{"formula": "cubic Fe5CuO8", "sg": "F-43m", "xc": "HSE06", "highest Fe on-site moment magnitude within atom-centered spheres [Bohr magnetons]": 3.98, "highest O on-site moment magnitude within atom-centered spheres [Bohr magnetons]": 0.39, "highest Cu on-site moment magnitude within atom-centered spheres [Bohr magnetons]": 0.24}
{"formula": "monoclinic Tc2NaK3O8", "sg": "C2/m", "xc": "r2SCAN", "per-atom electron population of the occupied K(3p) states": 6.0, "band center ε_3p − E_VBM of occupied K states [eV]": -14.41, "per-atom electron population of the occupied Tc(4d) states": 4.5, "band center ε_4d − E_VBM of occupied Tc states [eV]": -6.76, "per-atom electron population of the occupied O(2p) states": 4.8, "band center ε_2p − E_VBM of occupied O states [eV]": -4.90}
{"formula": "WCo7", "sg": "P-6m2", "xc": "r2SCAN", "heat of formation [eV/atom]": 0.2}
{"formula": "monoclinic C12H10Br2Se2", "sg": "P21", "xc": "r2SCAN+rVV10", "electron effective mass along b [m_0]": 0.76, "conduction-band effective mass along a [m_0]": 1.5}
{"formula": "monoclinic Ga2MgSr2", "sg": "C2/m", "xc": "r2SCAN", "reflectance at 450 nm [%]": 52, "reflectance at 550 nm [%]": 52, "reflectance at 633 nm [%]": 53, "reflectance at 650 nm [%]": 53}
{"formula": "RbKCO3", "sg": "C2/c", "xc": "r2SCAN", "K NQCC (absolute value) [MHz]": 0.903, "highest K NQR frequency [MHz]": 0.472, "C-site V_zz [×10²¹ V/m²]": 3.07, "carbon electric field gradient (EFG) asymmetry parameter": 0.00}
{"formula": "rhombohedral CeNaTe2", "sg": "R-3m", "xc": "r2SCAN+rVV10", "electron effective mass in the ab plane [m_0]": 12}
{"formula": "cubic GaPdMgSc", "sg": "F-43m", "xc": "r2SCAN", "unscreened Drude plasma frequency ħω_p [eV]": 5.79, "energy of the lowest plasmon mode [eV]": 12.78, "−ε_1/ε_2 at 633 nm": 0.62, "opaque-surface solar absorptance α_sol [%]": 38, "visible light transmittance of a 10 nm film [%]": 51, "mean interband ε″ (800–2500 nm)": 31}
{"formula": "rhombohedral Ag3KCs2As2", "sg": "R-3m", "xc": "r2SCAN+rVV10 shifted to the HSE06 gap", "static index of refraction (electronic only)": 2.65, "high-frequency dielectric constant": 7.04, "real refractive index (589 nm)": 3.25, "birefringence in the long-wavelength limit": 0.031, "birefringence at 589 nm": 0.222, "direct absorption onset at α = 1 μm⁻¹ [eV]": 2.22}
{"formula": "Ca3Pd4P4", "sg": "Immm", "xc": "r2SCAN", "absorption cross section per particle volume (C_abs/V) for a small sphere immersed in water, 400 to 700 nm [μm²/μm³]": 20, "absorption cross section per particle volume (C_abs/V) for a small sphere immersed in water, 700 to 1350 nm [μm²/μm³]": 12}
{"formula": "BaSrSb", "sg": "P4/nmm", "xc": "r2SCAN+rVV10", "avg. Bader vol. (Ba) [Å3]": 34.2, "avg. Bader vol. (Sr) [Å3]": 23.8, "avg. Bader vol. (Sb) [Å3]": 58.2}
{"formula": "monoclinic ScBa2Cl7", "sg": "P21/c", "xc": "r2SCAN+rVV10", "average net Bader charge per Ba atom [e]": 1.64, "average net Bader charge per Sc atom [e]": 2.01, "average net Bader charge per Cl atom [e]": -0.76}
{"formula": "orthorhombic Ce2KSe4", "sg": "Imma", "xc": "HSE06", "highest Ce on-site moment magnitude within atom-centered spheres [Bohr magnetons]": 0.99}
{"formula": "orthorhombic YLa3P4", "sg": "Cmmm", "xc": "r2SCAN+rVV10", "remark": "metallic, and in good metals electrons carry most of the heat", "Pugh ratio (K/G)": 1.56, "longitudinal acoustic velocity [km/s]": 5.49, "shear sound velocity [km/s]": 3.23, "average sound velocity [km/s]": 3.58, "Debye temperature [K]": 358, "minimum lattice thermal conductivity κ_min [W/(m K)]": 0.75}
{"formula": "hexagonal GaTi4SbN2", "sg": "P-6m2", "xc": "r2SCAN", "volume per atom [Å³/atom]": 14}
{"formula": "hexagonal Zn5Pr", "sg": "P6/mmm", "xc": "r2SCAN", "density of electronic states at ε_F [per eV per atom]": 0.33}
{"formula": "Cr5Rh6Sb", "sg": "C2/m", "xc": "r2SCAN", "average net Bader charge per Cr atom [e]": 0.85, "average net Bader charge per Rh atom [e]": -0.76, "average net Bader charge per Sb atom [e]": 0.32}
{"formula": "tetragonal Be2PdZr2", "sg": "P4/mbm", "xc": "r2SCAN", "average net Bader charge per Zr atom [e]": 1.34, "average net Bader charge per Pd atom [e]": -2.17}
{"formula": "orthorhombic NH4PH2Se2", "sg": "Cmme", "xc": "r2SCAN+rVV10", "heat of formation [eV/atom]": -0.3}
{"formula": "triclinic C17H11NO4", "sg": "P-1", "xc": "r2SCAN+rVV10 shifted to the HSE06 gap", "direct absorption onset at α = 1 μm⁻¹ [eV]": 4.06, "calculated blueshift of the absorption onset from the bandgap [eV]": 0.07, "direct absorption onset at α = 10 μm⁻¹ [eV]": 4.35, "589 nm absorption coefficient due to k-conserving transitions [per μm]": 0.00, "ideal solar conversion efficiency of a 0.5 micron thick PV cell without phonon-assisted absorption [%]": 0.0}
{"formula": "monoclinic Mg3Ba2H10", "sg": "C2/m", "xc": "r2SCAN", "avg. Bader vol. (Ba) [Å3]": 25.8, "avg. Bader vol. (Mg) [Å3]": 5.8, "avg. Bader vol. (H) [Å3]": 12.1}
{"formula": "cubic PdRhFeMg", "sg": "F-43m", "xc": "r2SCAN", "unscreened Drude plasma frequency ħω_p [eV]": 4.73, "energy of the lowest plasmon mode [eV]": 15.83, "−ε_1/ε_2 at 633 nm": 0.01, "opaque-surface solar absorptance α_sol [%]": 41, "visible light transmittance of a 10 nm film [%]": 23, "mean interband ε″ (800–2500 nm)": 29}
{"formula": "YSe", "sg": "P63/mmc", "xc": "r2SCAN", "average net Bader charge per Y atom [e]": 1.66, "average net Bader charge per Se atom [e]": -1.66}
{"formula": "BaV(BO3)2", "sg": "R-3", "xc": "HSE06", "highest V on-site moment magnitude within atom-centered spheres [Bohr magnetons]": 0.82}